Calculations on a neutral V vacancy (next to 1 Ti and 7 V) in TiV7 [R-3m] (32-atom cell) with SOGGA yield a N(E) within ~0.4 eV of EF of 1.560 states/eV per atom.
Calculations on selenium-site sulfur (site 2 of 3) in NiPd3Se8 [C2/m, No. 12] (1 of 24 replaced) with OFR2 yield a N(E) within ~0.4 eV of EF of 0.409 states/eV per atom.
With TASK, we obtain for a neutral S-on-Se antisite (site 2 of 5) in TaSn2SSe5 [P3m1] (36-atom cell) a N(E) within ~0.4 eV of EF of 0.225 states/eV per atom.
Calculations on a neutral gallium antisite on the cobalt site in Ga9Co2Ba [P6/mmm, No. 191] (24-atom simulation cell) with r²SCAN yield a N(E) within ~0.4 eV of EF of 0.327 states/eV per atom.
With r²SCAN, we obtain for a neutral niobium antisite on the tantalum site in Nb4Ta2Si5 [C2/c, No. 15] (44-atom simulation cell) a N(E) within ~0.4 eV of EF of 0.473 states/eV per atom.
With r²SCAN, we obtain for a neutral carbon-site vacancy (site 2 of 2) in Al3RuNb8C4 [Imm2, No. 44] (32-atom simulation cell) a N(E) within ~0.4 eV of EF of 0.478 states/eV per atom.
Calculations on Fe substituting for Ni in V2NiSi2 [C2/m] (1 in 6) with SOGGA yield a N(E) within ~0.4 eV of EF of 0.714 states/eV per atom.
Calculations on Br substituting for Te in Pd2Te3 [R-3c] (1 in 18) with PBEsol yield a N(E) within ~0.4 eV of EF of 0.524 states/eV per atom.